DFT results

SiH$_2$I$_2$ on unpassivated TiN(100), adsorbed as the whole molecule, 0.86 per square nanometre by vdW-DF2 (remark: partly dissociated, with a bond stretched by over 18%) -> shortest bond from adsorbate I to surface Ti 2.92 Å